Computed values

CHF3 adsorbed on Si(100)-(2×1), with one NH2 and one H on each dimer, and every NH2 on the same side of the row, coverage 0.85 per nm², intact / r2SCAN+rVV10 / net Bader charge of the adsorbate: -0.03 e / vacuum-level change caused by the adsorbate: 0.24 eV
gas-phase ion-pair formation e⁻ + IrCp(CO)(PMe3) → IrCp(CO)⁻ + PMe3⁺ + e⁻ / ωB97M-V//ωB97X-D3(BJ) (remark: not checked against measurements) / thermochemical threshold at 0 K: 9.35 eV